Simulation summary

Crystal & Symmetry & experiment & Method & Formation energy [eV per atom] \\
\hline
AgAu4I4Cl & I212121 & - & HSEsol & -0.15 \\
CsGaHf2O6 & Cmcm & - & r²SCANh & -3.03 \\
Ta2WC3 & P6_3/mmc & - & r2SCAN meta-GGA & -0.41 \\
LaAcTc2O10 & P-4m2 & - & r2SCAN meta-GGA & -2.30 \\
MgCuSb & I-4c2 & - & r²SCAN+rVV10 & -0.27 \\
Lu2ScGaO6 & P21/c & - & r2SCAN meta-GGA & -3.39 \\
MgAu2O4 & I4_1 & - & r2SCAN meta-GGA & -0.97 \\
TaVNiB2 & Imm2 & - & r2SCAN meta-GGA & -0.69 \\
HfCdP2 & P3m1 & - & r²SCANh & -0.69 \\
Mg5SiAs2 & R-3m & - & r2SCAN meta-GGA & -0.54 \\
Na2Sn2S3 & Cm & - & r²SCAN+rVV10 & -0.89 \\
LiB (lithium monoboride) & R-3m & - & r²SCAN+D4 & -0.19 \\
Ta2NbN5 & Cmcm & - & r2SCAN meta-GGA & -1.20 \\
double perovskite Sr2AlSbO6 & - & - & r2SCAN meta-GGA & -2.79 \\
Cs4VSe4 & P42/nmc & - & r2SCAN meta-GGA & -1.30 \\
CuTa2O6 (copper(II) tantalate) & P2_1/c & - & r2SCAN meta-GGA & -2.56 \\
Sc3Os3Ge2Si & P-62m & - & r2SCAN meta-GGA & -0.84 \\
2H-tungsten telluride & P6_3/mmc & WTe2 (Pmn21): formation enthalpy -0.131 eV/atom (single crystal, 298.15 K, fluorine combustion calorimetry) & rev-vdW-DF2 & -0.05 \\
Ir5Si3 & R-3m & - & r2SCAN meta-GGA & -0.64 \\
V2BrClF4 & P2/m & - & r²SCAN+U+rVV10 & -2.52 \\
InSbS3 & Pnma & - & r²SCAN+rVV10 & -0.52 \\
La6YCd & P-6 & - & r2SCAN meta-GGA & -0.07 \\
Nb2ZnN & P6_3/mmc & - & DFT (PBEsol) & -0.67 \\
TlCuZn2O4 & I-42m & - & r2SCAN meta-GGA & -1.03 \\